Simulation summary

compound & symmetry & functional & result \\
\hline
Sr$_2$Cu$_2$Ga & No. 166 & DFT (PBEsol) & electron-phonon-coupling-weighted log-average phonon energy 9.2 meV; product λ⟨ω²⟩ of EPC constant and mean square phonon frequency 44 meV² \\
YIr$_2$Si$_2$ & No. 139 & r2SCAN meta-GGA & electron-phonon-coupling-weighted log-average phonon energy 21.1 meV; electron–phonon coupling constant times mean square phonon energy in r2SCAN 302 meV² \\
Nb$_3$TcCo$_2$ & No. 42 & DFT (PBEsol) & electron-phonon-coupling-weighted log-average phonon energy 17.8 meV; London penetration depth λ$_L$ in the clean limit 76 nm; clean-limit coherence length 34 nm; superconducting gap variation over the Fermi surface 33 %; product λ⟨ω²⟩ of EPC constant and mean square phonon frequency 301 meV²; depairing current density J$_d$ of the defect-free crystal 51 MA/cm² \\
Ta4RuP & P4/mcc & DFT (PBEsol) & electron-phonon-coupling-weighted log-average phonon energy 11.0 meV; London penetration depth λ$_L$ in the clean limit 116 nm; clean-limit coherence length 6 nm; superconducting gap variation over the Fermi surface 34 %; product λ⟨ω²⟩ of EPC constant and mean square phonon frequency 331 meV² \\
CsCl-type PdBe & - & DFT (PBEsol) & electron-phonon-coupling-weighted log-average phonon energy 15.6 meV; London penetration depth λ$_L$ in the clean limit 34 nm; clean-limit coherence length 855 nm; product λ⟨ω²⟩ of EPC constant and mean square phonon frequency 383 meV² \\
Mg$_3$B$_4$ & No. 71 & r2SCAN meta-GGA & electron-phonon-coupling-weighted log-average phonon energy 51.6 meV; electron–phonon coupling constant times mean square phonon energy in r2SCAN 1085 meV² \\
Sc$_2$TlC & No. 160 & DFT (PBEsol) & electron-phonon-coupling-weighted log-average phonon energy 13.8 meV; London penetration depth λ$_L$ in the clean limit 68 nm; clean-limit coherence length 786 nm; product λ⟨ω²⟩ of EPC constant and mean square phonon frequency 309 meV² \\
Mg$_6$AuPb$_2$ & No. 189 & DFT (PBEsol) & electron-phonon-coupling-weighted log-average phonon energy 9.0 meV; London penetration depth λ$_L$ in the clean limit 49 nm; clean-limit coherence length 6014 nm; product λ⟨ω²⟩ of EPC constant and mean square phonon frequency 94 meV² \\